{"compound": "ordered Cd0.5Hg0.5S", "space_group": "R3m, No. 160", "system": "neutral F interstitial, 28-atom supercell, referenced to the pure elements", "method": "DFT (LDA)", "remark": "doubtful: it includes the strain energy of another functional's geometry", "defect formation energy [eV]": -1.8}
{"compound": "SnGe2", "space_group": "P-3m1, No. 164", "system": "neutral Sn-on-Ge antisite defect (next to 4 Ge), 24-atom cell, Ge-rich growth conditions", "method": "DFT-PBEsol", "defect formation energy [eV]": -0.2}
{"compound": "ordered Mg0.75Zn0.25O", "space_group": "Cmmm, No. 65", "system": "neutral Zn-on-Mg antisite defect (site 2 of 2), 32-atom supercell, referenced to the pure elements", "method": "vdW-DF-cx", "remark": "doubtful: it includes the strain energy of another functional's geometry", "defect formation energy [eV]": 2.7}
{"compound": "HfPtS2Se2", "space_group": "Pm", "system": "neutral Pt-on-Hf antisite, 24-atom cell, from the pure elements", "method": "PBE+D3(BJ)", "defect formation energy [eV]": 3.4}
{"compound": "ordered Sr0.5Ba0.5NbO3", "space_group": "Fm-3m, No. 225", "system": "neutral Nb-site vacancy, 30-atom supercell, referenced to the pure elements", "method": "DFT-PBE", "defect formation energy [eV]": 2.6}
{"compound": "inverse spinel MgGa2O4", "space_group": "Imma, No. 74", "system": "neutral Mg-site vacancy, 28-atom supercell, referenced to the pure elements", "method": "DFT-PBEsol", "defect formation energy [eV]": 9.0}
{"compound": "ordered Mg0.25Zn0.75S", "space_group": "P3m1, No. 156", "system": "neutral Mg-site vacancy, 32-atom supercell, referenced to the pure elements", "method": "DFT-r2SCAN", "remark": "doubtful: it includes the strain energy of another functional's geometry", "defect formation energy [eV]": 6.0}
{"compound": "CdZn2STe2", "space_group": "Cm", "system": "neutral S vacancy, 36-atom cell, from the pure elements", "method": "DFT-r2SCAN", "defect formation energy [eV]": 3.2}